First-principles data

At the vdW-DF-C09 level, the Co-Ag-Cu compound Co₆AgCu (#12) shows an electronic density of states near the Fermi level (within about 0.4 eV) of 1.219 states/eV per atom, a spin polarization near E_F of -71.69 % and a maximum site-projected spin moment of 1.622 μB.
At the HSE06 level, potassium hafnium oxide (KHfO₃) (#12) shows a theoretical band gap E_g of 5.52 eV.